First-principles data

Calculations on an As dopant on a Mg site in MgO (charge +3, no free-carrier scattering, 1e20 defects/cm³) with HSE06 (partly with r²SCAN force constants) + T-matrix and Boltzmann transport (remark: the same calculation in r2SCAN missed its lab check on dopants that give free carriers; the defect's scattering is probably a little low) yield a κL reduction at 300 K of 26 % and a thermal resistivity increment ΔW (300 K) of 6.4 m K/kW. Calculations on an interstitial Li atom in bixbyite In2O3 (charge +1, no free-carrier scattering, 1e20 defects/cm³) with PBEsol (partly with r²SCAN force constants) + T-matrix and Boltzmann transport (remark: the same calculation in r2SCAN missed its lab check on dopants that give free carriers; the defect's scattering is probably a little low) yield a κL reduction at 300 K of 6.1 % and a thermal resistivity increment ΔW (300 K) of 5.0 m K/kW. Calculations on Ta on In's site in zinc-blende InP (F-43m) (charge +2, no free-carrier scattering, 1e20 defects/cm³) with HSE06 (partly with r²SCAN force constants) + T-matrix and Boltzmann transport (remark: the same calculation in r2SCAN missed its lab check on dopants that give free carriers; the defect's scattering is probably a little low; from a small supercell, whose images affect the defect strongly) yield a κL reduction at 300 K of 65 % and a thermal resistivity increment ΔW (300 K) of 26 m K/kW. Calculations on N on O's site in wurtzite ZnO (P63mc) (charge -1, no free-carrier scattering, 1e20 defects/cm³, averaged over directions) with r²SCAN + T-matrix and Boltzmann transport (remark: this method missed its lab check on dopants that give free carriers; the defect's scattering is probably a little low) yield a κL reduction at 300 K of 5.7 % and a thermal resistivity increment ΔW (300 K) of 1.3 m K/kW. Calculations on Mo on Si's site in 4H-SiC (P63mc) (4H polytype, quasi-cubic (k) Si site, neutral, 2 unpaired electrons, 1e20 defects/cm³, averaged over directions) with HSE06 (partly with r²SCAN force constants) + T-matrix and Boltzmann transport (remark: the same calculation in r2SCAN missed its lab check; leaves out scattering by the defect's spin or reorientation; from a small supercell, whose images affect the defect strongly) yield a κL reduction at 300 K of 62 % and a thermal resistivity increment ΔW (300 K) of 3.5 m K/kW. Calculations on a Ru dopant on a B site in zinc-blende BP (F-43m) (charge +1, no free-carrier scattering, 1e20 defects/cm³) with HSE06 (partly with r²SCAN force constants) + T-matrix and Boltzmann transport (remark: the same calculation in r2SCAN missed its lab check on dopants that give free carriers; from a small supercell, whose images affect the defect strongly) yield a κL reduction at 300 K of 70 % and a thermal resistivity increment ΔW (300 K) of 4.4 m K/kW. With PBEsol (partly with r²SCAN force constants) + T-matrix and Boltzmann transport, we obtain for an interstitial P atom in c-AsB (charge -1, no free-carrier scattering, 1e20 defects/cm³) (remark: the same calculation in r2SCAN missed its lab check on dopants that give free carriers; from a small supercell, whose images affect the defect strongly) a κL reduction at 300 K of 90 % and a thermal resistivity increment ΔW (300 K) of 7.3 m K/kW. Calculations on V on Si's site in zinc-blende GeSi (F-43m) (ordered model, charge -1, 2 unpaired electrons, no free-carrier scattering, 1e20 defects/cm³) with r²SCAN + T-matrix and Boltzmann transport (remark: this method missed its lab check on dopants that give free carriers; leaves out scattering by the defect's spin or reorientation; the real, disordered material conducts heat much less well) yield a κL reduction at 300 K of 60 % and a thermal resistivity increment ΔW (300 K) of 12 m K/kW.